At the rev-vdW-DF2 level, rhombohedral MnRu2Al in R-3m shows a computed bandgap energy of 0.00 eV.